formula	symmetry	system	method	result
Co8InSiAl6	Fmmm	spins ferromagnetic	PBEsol	DOS near EF (about ±0.4 eV) 0.576 states/eV per atom; spin polarization around the Fermi energy 11.13 %; maximum spin magnetic moment on a single atom 0.236 μB
YAg2Si2	I4/mmm	-	r2SCAN	cell volume per atom 18.4 Å³/atom